First-principles data

compound; space group; case; theory; remark; calculated band gap [eV]
tetragonal Ta2VFe; P4/mmm; (110) slab, 6.5 Å film; r²SCAN; -; 0.00
trigonal GaAl2As3; P3m1; (11-20) slab, 4.0 Å film; PBEsol; -; 1.73
Ga3PAs2; -; (010)-oriented film, about 10 Å thick ({10-10} on the underlying hexagonal axes), with Sb for the outermost As; PBEsol; doubtful: the gap is so narrow that the bands may be crossed or inverted; 0.05
Ba2CuGe2O7; P-421m; (100) surface, 12.7 Å film; PBEsol; doubtful: the gap is so narrow that the bands may be crossed or inverted; 0.03